First-principles data

harmonic transition-state theory on optB88-vdW//rev-vdW-DF2 run on surface reaction Rh(acac)3(ads) → Rh(acac)2(ads) + acac(ads) on Rh(111) at an initial Al coverage of 11.4 nm⁻², 1.57 nm² cell, acac: acetylacetonate (remark: the same calculation in rev-vdW-DF2 missed its lab check on clean surfaces' barriers; the layer has a lower arrangement that the search missed; the barrier may be far too high, as the path may not begin at the reactant's lowest pose; the search may have missed a lower arrangement of the layer; the path may rise further; only an estimate, as no saddle converged; may be too fast, as any rise to the separated fragments isn't counted; further bonds break past the saddle) finished: log10 of the probability of reaction per surface impingement from the gas at 300 °C = -1.2
harmonic transition-state theory on optB88-vdW//rev-vdW-DF2 run on reaction MoO2(acac)2* → MoO2(acac)* + acac* on Mo(110) precovered with 9.1 NH per nm², 1.75 nm² cell, acac: acetylacetonate (remark: the same calculation in rev-vdW-DF2 missed its lab check on clean surfaces' barriers; the layer has a lower arrangement that the search missed; the barrier may be too high, as the path starts above the reactants' lowest state; the layer rearranges into a higher form than its reference, and a lower one may exist; any barrier to entering the layer is left out; only an estimate, as no saddle converged; may be too fast, as any rise to the separated fragments isn't counted) finished: log10 of the reactive sticking probability at 300 °C, assuming no blocking by the layer = 0.0